First-principles data

* F diffusion within the Σ5 symmetric tilt grain boundary with (310) boundary plane and [001] tilt axis in fcc Rh: RPBE (remark: the same calculation in r2SCAN missed its lab check) Em of the F–vacancy complex on Rh sites, ∥ [001] 0.93 eV, Em of the F–vacancy complex on Rh sites, ∥ [1-30] 1.14 eV, diffusion barrier of interstitial F along [001] 1.40 eV, diffusion barrier of interstitial F along [1-30] 0.93 eV